HSE06+D3 gives S14 Se10 Te6 W15 (P3, No. 143) a magnetic moment of 0.0 μB/atom. DFT-HSE06 gives Lu5 O12 Tm3 (R-3, No. 148) (remark: 4f moments left out) a magnetic moment of 0.0 μB/atom. DFT-r2SCAN predicts that B2 Pd3 (R-3c, No. 167) has a magnetic moment of 0.0 μB/atom. DFT-r2SCAN predicts that Bi2 Hf5 Ir1 (I4/mcm, No. 140) has a magnetic moment of 0.0 μB/atom.